The etch step *Al + *NH2 + HCl(g) → *Al-Cl + NH3(g) (HCl turning NH2 into NH3) on AlN(0001), with NH2 on three in four of the top Al atoms and NH3 on the rest (1.00 nm² cell) was studied in RPBE//r²SCAN+rVV10 (remark: not checked against measurements; other bonds change too; the polar slab has an unscreened field), where its relative energy of the separated products (separated reactants = 0) equals 0.37 eV.
Within RPBE//r²SCAN+rVV10, the reaction TiCl3* → TiCl2* + Cl* (further dissociation; following TiCl4 → TiCl3* + Cl*; the grafted Ti is bonded to three Mo of the surface) on Mo(110) surface, no adsorbates or surface termination groups (1.12 nm² cell) (remark: not checked against measurements) is found to have a reaction energy, E(products) − E(reactants) of -0.01 eV and a reaction energy for forming the product at the most favorable site found of -0.23 eV.
The reaction CF3COOH → O2CCF3* + H* (opening one of the surface's Si-O bonds) on methylated amorphous SiO2 with 2.8 Si-CH3/nm² and 1.4 OH/nm² (model of SiOCH) (1.45 nm² cell) was studied in r²SCAN+rVV10 (remark: not checked against measurements; one patch of a glass that a learned potential made; the slab may have a lower form), where its ΔE_rxn (separated reactants → adsorbed products) equals 0.14 eV.
The etch step (*Si)2SiBr2 → the surface without it + SiBr2(g) (SiBr2 leaving; once the site has reacted with 1 HBr) on Si(111) with one Br bonded to every outermost Si atom (1.15 nm² cell) was studied in rev-vdW-DF2//r²SCAN+rVV10 (remark: not checked against measurements; includes the strain of a crowded layer; other bonds change too), where its surface reaction energy before product desorption equals -0.04 eV.
Within optB88-vdW//rev-vdW-DF2, C6* (chain) → CCCC* + C2* on Rh(111) (chain-C6: a chain of bare carbon atoms) (remark: not checked against measurements) is found to have an energy change of the surface reaction, each species adsorbed on its own of 0.42 eV.
the reaction TaI* + H* → Ta* + HI* on Si-terminated TaSi2(10-12) was studied in RPBE//rev-vdW-DF2 (remark: this method puts whole depositions too far uphill), where its energy change of the surface reaction, each species adsorbed on its own equals 2.62 eV.
Within HSE06-D3(BJ)//r²SCAN+rVV10, the reaction Hf(NMe2)4 → Hf(NMe2)3* + NMe2* (Hf(NMe2)4 = tetrakis(dimethylamido)hafnium) at a full inhibitor layer of (dimethylamino)trimethylsilane (bound by SiMe3(NMe2) → SiC4H12N* + CH3*; 0.9 per nm²) on bare amorphous Al2O3 surface (1.11 nm² cell) (remark: not checked against measurements; one patch of a glass that a learned potential made) is found to have a ΔE_rxn (separated reactants → adsorbed products) of -0.76 eV.
RhF3* → RhF2* + F* on Al/Rh-terminated RhAl(110) was studied in rev-vdW-DF2 (remark: this method puts whole depositions too far uphill), where its energy change of the surface reaction, each species adsorbed on its own equals -0.90 eV.